First-principles data

When an H atom (neighbours Ga at 1.68 Å (which has 3 O), Ga at 1.79 Å (3 O); nearest O at 2.64 and 2.69 Å) at an O vacancy holding one H (charge +1; as H on metal; the missing O was bonded to 2 In and 2 Ga; nearest metals Ga at 1.8 Å, Ga at 2.1 Å, In at 2.5 Å, In at 2.6 Å and In at 3.6 Å) in a-InGaZnO (In:Ga:Zn = 3:2:1) is calculated with r²SCAN (remark: such values missed their lab check, which had only other elements; a learned potential made the glass), the ²H quadrupolar coupling constant (C_Q) is 0.051 MHz and the quadrupolar asymmetry is 0.68.
When an H atom (neighbours Ga at 1.56 Å (which has 3 O); nearest O at 2.66 and 2.74 Å; H at 2.25 Å) at an O vacancy holding two H (charge 0; as two H on metals; the missing O was bonded to 1 In, 1 Ga and 1 Zn; nearest metals Ga at 1.7 Å, Zn at 2.1 Å, In at 2.3 Å, Ga at 3.3 Å and Ga at 3.7 Å) in amorphous In-Ga-Zn oxide (In:Ga:Zn = 1:4:1) is calculated with HSE06 on r2SCAN geometries (remark: such values missed their lab check, which had only other elements; a learned potential made the glass), the ²H quadrupolar coupling constant (C_Q) is 0.072 MHz and the quadrupolar asymmetry is 0.16.